Simulation summary

According to optB88-vdW//r2SCAN+rVV10, the reaction Ru(tmm)(CO)3 → Ru(tmm)(CO)2* + CO* (Ru(tmm)(CO)3 = tricarbonyl(trimethylenemethane)ruthenium) at a full inhibitor layer of 1,2-ethanedithiol (bound by ethanedithiol → C2H5S2* + ½ H2; 3.4 per nm²) on clean TiN(100) (1.78 nm² periodic slab model) (remark: not checked against measurements; an unconfirmed saddle; its electronic state is in doubt; the reference layer relaxed to a lower form) has an activation energy Ea referenced to the adsorbed state of 1.71 eV.
According to HSE06-D3(BJ)//r2SCAN+rVV10, the reaction Ru(PhEt)* + H2 → RuH(PhEt·H)* on amorphous MoO3 with 4.1 OH per nm² (a model of molybdenum's native oxide), carrying the product of Ru(PhEt)(Et-chd) → Ru(PhEt)* + Et-chd (1.46 nm² cell) (remark: not checked against measurements; a lower path may exist; a structure isn't fully relaxed; an approximate top, which may be no true saddle; includes a rearrangement of the surface; its electronic state is in doubt; one patch of a glass that a learned potential made; the precursor's own reaction is doubtful) has an activation energy Ea referenced to the adsorbed state of 1.50 eV.
According to RPBE//r2SCAN+rVV10, the reaction SiC4H11* → C4H9* + SiH* + H* at a full inhibitor layer of butylsilane (bound by SiH3(nBu) → SiC4H11* + ½ H2; 6.1 per nm²) on clean (111) surface of copper (1.48 nm² periodic slab model) (remark: r2SCAN+rVV10 missed its lab check on layers' densities and losses; a higher saddle may lie on the way; a surface atom is also pulled from its site) has an activation barrier of 1.98 eV.
According to r2SCAN+rVV10, the reaction MoOCl4 → MoOCl3* + Cl* on F-terminated amorphous SiO2 (4.1 F nm⁻²) (1.45 nm² periodic slab model) (remark: this method missed its lab check on barriers; one patch of a glass that a learned potential made; the slab has a lower form) has an activation energy Ea referenced to the adsorbed state of 2.70 eV and a transition-state energy referenced to the reactants at infinite separation of 2.01 eV.
At the rev-vdW-DF2//r2SCAN+rVV10 level, the reaction [C6H6N]* + MoCl5 → Cl* + [C6H6N]MoCl4 at a full inhibitor layer of aniline (bound by aniline + OH* → C6H6N* + H2O; 4.9 per nm²), less one molecule per cell, on hydroxylated wurtzite ZnO(0001), with 5.6 bridging OH per nm² (1.44 nm² cell) (remark: not checked against measurements; from a constrained structure, not a true saddle; the adsorbed precursor is ionized, so this holds only at about one per cell; the polar slab has an unscreened field; the reference layer relaxed to a lower form) shows an activation energy Ea referenced to the adsorbed state of 1.77 eV.
At the r2SCAN+rVV10 level, the reaction Mo(C6H6)2 → Mo(C6H6)* + C6H6* at a full inhibitor layer of butanethiol (bound by BuSH → C4H9S* + ½ H2; 6.1 per nm²) on clean (110) surface of tungsten (1.48 nm² periodic slab model) (remark: not checked against measurements; from a constrained structure, not a true saddle; the inhibitors move aside, over an unknown barrier) shows an activation energy Ea referenced to the adsorbed state of 8.61 eV.
According to r2SCAN+rVV10, the reaction Mo(cht)(CO)2* + H2 → MoH(cht)(CO)2* + H* (with that H on an atom that held the fragment, with further changes of bonds) on a-HfO2:OH (6.7 per nm²) with Mo(cht)(CO)2* from the Mo(cht)(CO)3 → Mo(cht)(CO)2* + CO step (1.19 nm² periodic slab model) (remark: not checked against measurements; one patch of a glass that a learned potential made; other bonds change too; the precursor's own reaction is doubtful; the reference surface relaxed to a lower form; the saddle may be that of another motion; the surface rearranged as it relaxed) has an activation energy Ea referenced to the adsorbed state of 0.93 eV and a transition-state energy referenced to the reactants at infinite separation of 0.82 eV.
At the HSE06-D3(BJ)//r2SCAN+rVV10 level, the reaction O-H* + Ru(EtCp)2 → O-Ru(EtCp)* + EtCpH (Ru(EtCp)2 = bis(ethylcyclopentadienyl)ruthenium) on hydroxyl-covered hexagonal La2O3(0001) (OH coverage 10.0 nm⁻²) (1.20 nm² periodic slab model) (remark: r2SCAN+rVV10 missed its lab check on barriers; the slab has a lower form; the surface has many forms, and lower ones may exist) shows an activation energy Ea referenced to the adsorbed state of 2.57 eV and a transition-state energy referenced to the reactants at infinite separation of 1.32 eV.
At the HSE06-D3(BJ)//r2SCAN+rVV10 level, the reaction Ru(dmpd)* + H2 → RuH(dmpd)* + H* (with that H on an atom that held the fragment) on hydroxylated monoclinic ZrO2(-111), with 4.5 bridging OH per nm², carrying the product of O-H* + Ru(dmpd)2 → O-Ru(dmpd)* + Hdmpd (1.33 nm² periodic slab model) (remark: not checked against measurements; includes a rearrangement of the surface; the precursor's own reaction is doubtful) shows an activation energy Ea referenced to the adsorbed state of 0.87 eV.
At the rev-vdW-DF2//r2SCAN+rVV10 level, the reaction MoO2Br* + H2 → MoHOBr(OH)* on AlN(0001), with NH2 on three in four of the top Al atoms and NH3 on the rest, carrying the product of N-H* + MoO2Br2 → N-MoO2Br* + HBr (1.00 nm² cell) (remark: not checked against measurements; the adsorbed and transition states count from slightly different forms of the surface; the polar slab has an unscreened field; the precursor's own reaction is doubtful; the reference surface relaxed to a lower form) shows an activation energy Ea referenced to the adsorbed state of 1.57 eV.
At the optB88-vdW//r2SCAN+rVV10 level, the reaction Ru(C6H6)(chd·H)* + H2 → RuH(C6H6)* + chd·H2 on amorphous WO3 with 4.1 OH per nm² (a model of tungsten's native oxide), carrying the product of O-H* + Ru(C6H6)(chd) → O-Ru(C6H6)(chd·H)* (1.46 nm² cell) (remark: not checked against measurements; a lower path may exist; one patch of a glass that a learned potential made) shows an activation energy Ea referenced to the adsorbed state of 0.63 eV and a transition-state energy referenced to the reactants at infinite separation of 0.50 eV.
According to RPBE//r2SCAN+rVV10, the reaction Ir(MeCp)(chd) → Ir(chd)* + MeCp* (Ir(MeCp)(chd) = (1,3-cyclohexadiene)(methylcyclopentadienyl)iridium) on clean (0001) surface of ruthenium (1.01 nm² periodic slab model) (remark: r2SCAN+rVV10 missed its lab check on barriers; a higher saddle may lie on the way; crowded by its periodic images; the adsorbed molecule has a nearly broken bond) has an activation energy Ea referenced to the adsorbed state of -0.49 eV.